We ran r²SCAN on Ga₂AlInAs₃Sb in Cm, no. 8 and found that its alloy formation enthalpy from the Cmm2 parent compounds Ga₂Al₂As₃Sb and Ga₂In₂As₃Sb is 4.886 meV per atom.
When the (001) facet of Al₅Se₈ (aluminum selenide) in F4̄3m, no. 216 (thickness t = 5.2 Å) is calculated with HSE, the workfunction is 6.11 eV.
We ran MEAM (force field) on the (101̄1) facet of CoNi₄ intermetallic in R3̄m, no. 166 (thickness t = 6.3 Å) and found that its specific surface energy is 2.01 J/m2.
We ran DFT-LDA on a Fe dopant on an Ag site (FeAg) in AgNCO in R3̄, no. 148 (1 out of 6) (remark: doubtful: it includes the strain energy of another functional's geometry) and found that its ΔE_sub is 0.68 eV.
When RuPd₃Ni₂ intermetallic in P2/m, no. 10 is calculated with HSE12, the mean atomic volume is 13.2 Å3/atom.
When Rh₃In₄ intermetallic in R3̄m, no. 166 is calculated with PET-OMat-S (machine-learned potential), the mean atomic volume is 18.9 Å3/atom.
We ran HSE on the (11-20) surface of Ga4BAs4Sb in R3m (7.9 Å film) and found that its calculated band gap is 1.38 eV.
We ran r²SCAN on Mg₂AgPd₃Al₄ intermetallic in P1, no. 1 and found that its N(E) within ~0.4 eV of EF is 0.309 states/eV per atom and its alloy formation enthalpy from the C2/m parent compounds MgAg₂Al₂ and MgPd₂Al₂ is -8.778 meV per atom.
We ran WC on the (100) facet of BeCd₃Te₄ (beryllium cadmium telluride) in I4̄2m, no. 121 (thickness t = 6.3 Å) and found that its E_vac − E_VBM is 5.07 eV.
When a nanosheet of GaAlSeS in P3̄m1, no. 164 (4 monolayers) is calculated with HISS, the conduction band minimum below the vacuum level is 4.33 eV.
We ran r²SCAN on a Se dopant on an Al site (SeAl) in Rh2O3(II)-type Al₂O₃ (1 out of 16) (remark: doubtful) and found that its calculated width of the largest electronic gap close to EF is 1.941 eV. In experiments on undoped Al2O3 (phase not stated), the band gap is 9.1 eV (single crystal, from linear temperature dependence to 0 K, VUV reflectance).
We ran MACE-MPA-0 (machine-learned potential) on the (110) facet of Fe₆PtPdNi₂ intermetallic in P4mm, no. 99 (thickness t = 3.7 Å) and found that its specific surface energy is 1.90 J/m2.
We ran GGA-PBEsol on the (110) surface of NbIr4Al5 in P4/mmm (8.4 Å film) and found that its N(E) within ~0.2 eV of EF is 0.438 states/eV per atom.
When a neutral Te monovacancy (VTe) in Ni₅InTe (nickel indium telluride) in P4/mmm, no. 123 (28-atom supercell) is calculated with r²SCAN, the mean outward relaxation of the nearest neighbours around the defect is -0.110 angstrom and the max. displacement of host atoms is 0.110 angstrom.
When Ga substituting for Al (next to 3 Ag, 6 Al and 3 Co) in Co2AgAl2 in R3m (1 in 14) is calculated with r2SCAN+rVV10, the maximum site-projected spin moment is 1.644 Bohr magnetons.
When YScNb₂O₈ (yttrium scandium niobium oxide) in I4̄, no. 82 is calculated with r²SCAN (remark: doubtful), the directional harmonic mean hole mass ⟨1/mh*⟩⁻¹ is 1.985 m₀.